First-principles data

We ran HSE on interstitial O near the interface of SiO2 on the polar faces of 4H-SiC (0.4 Å into the amorphous SiO2 from interface 2, the C face, (000-1), of 4H-SiC against SiO2, bonded to 1 C + 1 Si at charge +1, bonded to 3 Si at charge -2) (remark: one site in one model) and found that its net spin moment (charge state -2) is 0.00 μB, its length of the O atom's shortest bond, to Si (charge state -2) is 1.718 Å and its intrinsic atomic orbital (IAO) charge of the O atom (charge state -2) is -0.94 e.